Calculated properties

Ca5ZnO6 [C2/m], (010) surface, 14.9 Å film by PBEsol => electron affinity 1.33 eV
Sr₂AsI, (112̄0) slab, thickness ≈ 9 Å, indices referred to the ordered cell, P substituted for the outermost As by rev-vdW-DF2 => electron affinity 2.52 eV
zirconium titanium oxide ZrTiO₄ [P4̄2₁m, tetragonal], (100) facet, 9.4 Å thick layer by HSE06 => electron affinity 3.97 eV
CuScSrSeTe₂(110) surface [Cmcm, orthorhombic], 7.9 Å thick layer by rev-vdW-DF2 => electron affinity 3.81 eV
LaH₂I [P3̄m1, trigonal], ultrathin sheet, 2-layer slab by r2SCAN+D3(BJ)+SOC => electron affinity 3.77 eV
Li2Ba2ZrS5 [C2/m], (010) surface, 4.0 Å film by mTASK => electron affinity 1.53 eV
sodium lithium cobalt hydride Na₂LiCoH₆ [Fm3̄m, cubic], (110) facet, 9.9 Å thick layer by LDA => electron affinity 2.87 eV
magnesium lutetium aluminum oxide MgLuAlO₄ [R3m, rhombohedral], (112̄0) facet, 5.0 Å thick layer by PBEsol => electron affinity 2.21 eV